Computed values

When a neutral Sn vacancy in Co2AuSn [Pmmm] (under +1% of biaxial strain in the (100) plane ({110} on the underlying tetragonal axes), 32-atom cell) is calculated with PBEsol+DMFT, the largest lasting moment of a d shell in the paramagnet is 1.224 μB and the largest instantaneous moment of a d shell is 1.706 μB. When lithium substituting for cobalt in Co2 Mn1 Sn1 [No. 225] (25% Li) is calculated with PBEsol+DMFT, the largest lasting moment of a d shell in the paramagnet is 3.444 μB and the largest instantaneous moment of a d shell is 3.608 μB. When Bi2 C1 Sc2 Ti2 (001) [No. 139] (22.3 Å film) is calculated with PBEsol+DMFT, the largest lasting moment of a d shell in the paramagnet is 0.267 μB, the largest instantaneous moment of a d shell is 1.637 μB and the mass enhancement of the quasiparticles is 1.152. When Co1 Mn1 S3 (010) [No. 11] (6.5 Å film) is calculated with PBEsol+DMFT, the largest lasting moment of a d shell in the paramagnet is 1.410 μB, the largest instantaneous moment of a d shell is 2.337 μB and the mass enhancement of the quasiparticles is 2.019.